DFT results

With BEEF-vdW, we obtain for tetragonal CaPbMo2O8 [I-4] (remark: without LO-TO splitting) a highest zone-center phonon frequency of 849 cm-1.
With SevenNet-0 (machine-learned potential), we obtain for rhombohedral ordered Mg0.8Zn0.2S0.8Se0.2 [R3m] (remark: without LO-TO splitting) a highest zone-center phonon frequency of 343 cm-1.
Calculations on cubic CeSn [Pm-3m] with DFT (PBEsol) (remark: without LO-TO splitting) yield a highest zone-center phonon frequency of 121 cm-1.
Calculations on Bi2S3O10 [C2/c] with MACE-MPA-0 (machine-learned potential) (remark: without LO-TO splitting) yield a highest zone-center phonon frequency of 1038 cm-1.
Calculations on orthorhombic ordered Cs2SnCl2I0.5Br1.5 [Amm2] with DFT (PBEsol) (remark: without LO-TO splitting) yield a highest zone-center phonon frequency of 240 cm-1.
Calculations on a sheet of B2NSb with DFT (PBEsol) (remark: without LO-TO splitting) yield a highest zone-center phonon frequency of 1131 cm-1.
With SevenNet-0 (machine-learned potential), we obtain for monoclinic Cs2In3I2Br3 [C2/m] (remark: doubtful: it relaxed to a cell whose proportions differ from the given one's by over 8%; without LO-TO splitting) a highest zone-center phonon frequency of 88 cm-1.
With r²SCAN+D3(BJ), we obtain for C2H6Br5SeTa [Cmc21] (at 1 GPa) (remark: without LO-TO splitting) a highest zone-center phonon frequency of 3190 cm-1.
Calculations on orthorhombic Au2GaPb2 [Cmc2_1] with DFT (r2SCAN) (remark: without LO-TO splitting) yield a highest zone-center phonon frequency of 205 cm-1.
Calculations on triclinic C26H16 [P-1] (1 GPa) with r²SCAN+D3(BJ) (remark: without LO-TO splitting) yield a highest zone-center phonon frequency of 3201 cm-1.
Calculations on Cu2Ge3Se5 [R-3m] with PET-MAD-S 1.6 (machine-learned potential) (remark: without LO-TO splitting) yield a highest zone-center phonon frequency of 210 cm-1.
Calculations on trigonal Cd3SiS2F6 [P-3m1] with SevenNet-l3i5+D3(BJ) (machine-learned potential) (remark: without LO-TO splitting) yield a highest zone-center phonon frequency of 702 cm-1.